Crystal  Symmetry  Method  Volume [Å^3/atom]
Cs2PtF6  #225  LDA  18
KYSTe  R3m  PBEsol  29
AuAlSe2  #13  SevenNet-0 (machine-learned potential)  23
Nb9FeRu2  #12  PBEsol  16